DFT results

HSE06 on r2SCAN+rVV10 geometries predicts that polar orthorhombic (Pca21) ZrO2 with La on 6.25% of the cation sites and compensating vacancies on 1.56% of the O sites (clamped to the polar phase's (111) plane at +3% biaxial strain, in its own lowest orientation, one quasi-random Zr30La2O63 cell) (remark: not checked against measurements) has an energy relative to the monoclinic film of 48.0 meV per formula unit.
RPBE predicts that a 4-atom In cluster on bare WC(0001), ending in W (unreacted with the surface) (remark: the same calculation in r2SCAN+rVV10 missed its lab check; a larger cell may hold a lower, longer shape) has an energy of the heaped or upright form less the flat-lying form of 1.05 eV.